{"compound": "trigonal HfSSe", "space_group": "P3m1, #156", "system": "(0001)-plane biaxial strain: +0.5%", "method": "rev-vdW-DF2", "cell volume per atom [Å^3/atom]": 23.3}
{"compound": "Mg2CdZnSe4", "space_group": "P4/mmm", "method": "PBEsol", "cell volume per atom [Å^3/atom]": 20.4}